{"formula": "W6CdPbSe6", "sg": "P-6", "xc": "HSE03", "remark": "doubtful: the step to a band edge, which was taken from another method's bands, may not hold here", "computed E_g [eV]": 0.00}
{"formula": "Ag2CuSn", "sg": "Pmm2", "case": "at 10 GPa", "xc": "DFT-PBE", "longest Ag bond length in the first coordination shell [angstrom]": 2.939, "change in cell volume [%]": -8.724}